Simulation summary

DD-r²SCAN gives the H_i–Cu_Ga complex in gallium monoarsenide (GaAs) (lowest-energy structure taken separately for each charge) a transition level ε(0/−1) measured from the VBM of 0.23 eV, a pressure coefficient of the (0/-1) charge transition level with respect to the valence band edge of -3 meV/GPa and a pressure coefficient of EC − ε(0/-1) of 116 meV/GPa.